DFT results

[DFT-LDA] SrRu₂As₂(100) slab [I4/mmm, no. 139], 4.2 Å slab (remark: doubtful: it includes the strain energy of another functional's geometry): surface energy γ = 1.63 J m⁻²
[MACE-MPA-0 (machine-learned potential)] Ru₃Pt(100) slab [Imm2, no. 44], 5.4 Å slab: surface energy γ = 2.74 J m⁻²
[PET-MAD-S 1.6 (machine-learned potential)] NaBiS₂ (sodium bismuth sulfide) [Fdd2, no. 43], (100) surface plane, 9.9 Å slab: surface energy γ = 0.61 J m⁻²
[DFT (PBEsol)] InGaAlSb₃(112̄0) slab [P3m1, no. 156], 4.4 Å slab: surface energy γ = 0.44 J m⁻²
[DFT (PBE)] Cr₂CO(112̄0) slab [P6̄m2, no. 187], 6.8 Å slab (remark: doubtful): surface energy γ = 2.03 J m⁻²
[MACE-MPA-0 (machine-learned potential)] Ti₃NbN₄(110) slab [P4/mmm, no. 123], 10.8 Å slab: surface energy γ = 1.13 J m⁻²
[DFT (PBEsol)] B2 ruthenium aluminide(110) slab [Pm3̄m, no. 221], 12.6 Å slab: surface energy γ = 2.58 J m⁻²
[r2SCAN meta-GGA] InN (indium nitride), (101̄0) surface plane, 12.3 Å slab: surface energy γ = 1.44 J m⁻²
[PET-OMat-S (machine-learned potential)] La₂Ni₂In(101) slab [P4/mbm, no. 127], 5.2 Å slab: surface energy γ = 0.83 J m⁻²
[DFT (PBEsol)] CuTlSe₂(110) slab [I4̄2d, no. 122], 6.2 Å slab: surface energy γ = 0.36 J m⁻²
[SevenNet-0 (machine-learned potential)] Pb2Sn4Se3Te3 [P2/m], (110) surface, 11.3 Å film: surface energy γ = 0.20 J m⁻²
[PET-MAD-S 1.6 (machine-learned potential)] TiW₅(010) slab [Cmmm, no. 65], 13.5 Å slab: surface energy γ = 3.49 J m⁻²
[PW91] ZrTiSi₂(010) slab [Pmc2₁, no. 26], 15.4 Å slab (remark: doubtful: it includes the strain energy of another functional's geometry): surface energy γ = 2.22 J m⁻²
[optB88-vdW] HfTaSi(010) slab [Pnma, no. 62], 5.4 Å slab (remark: doubtful: it includes the strain energy of another functional's geometry): surface energy γ = 2.73 J m⁻²
[r2SCAN meta-GGA] full-Heusler NbFe2Al [Fm-3m], (110) surface, 6.3 Å film (remark: doubtful: it includes the strain energy of another functional's geometry): surface energy γ = 3.01 J m⁻²
[vdW-DF-cx] beta-silicon nitride(0001) slab [P6₃/m, no. 176], 4.4 Å slab (remark: doubtful: it includes the strain energy of another functional's geometry): surface energy γ = 3.27 J m⁻²; vs lab value: Si3N4 (phase not stated): mean surface energy = 1.8 J/m² (clean powder)
[DFT (PBE)] TiAgAl2 [P4/mmm], (110) surface, 4.1 Å film (remark: doubtful: it includes the strain energy of another functional's geometry): surface energy γ = 1.25 J m⁻²
[PET-OMat-S (machine-learned potential)] zinc-blende GaN [F-43m], (110) surface, 6.4 Å film: surface energy γ = 1.72 J m⁻²
[r2SCAN meta-GGA] Ge₅Si₂C₃(112̄0) slab [R3m, no. 160], 3.5 Å slab (remark: doubtful: it includes the strain energy of another functional's geometry): surface energy γ = 0.58 J m⁻²
[AM05] alpha-tungsten disilicide(101) slab, 6.0 Å slab (remark: doubtful: it includes the strain energy of another functional's geometry): surface energy γ = 2.63 J m⁻²
[PET-MAD-S 1.6 (machine-learned potential)] RhF₃ (rhodium trifluoride) [R3̄c, no. 167], (112̄0) surface plane, 4.9 Å slab: surface energy γ = 1.34 J m⁻²
[DFT-LDA] CrB-type nickel monoboride(001) slab, 8.9 Å slab (remark: doubtful: it includes the strain energy of another functional's geometry): surface energy γ = 3.01 J m⁻²
[DFT (PBE)] Pd₂Ni₃(001) slab [Immm, no. 71], 6.8 Å slab: surface energy γ = 1.55 J m⁻²
[PET-OMAD-S (machine-learned potential)] B₂CS(112̄0) slab [R3m, no. 160], 7.2 Å slab: surface energy γ = 1.23 J m⁻²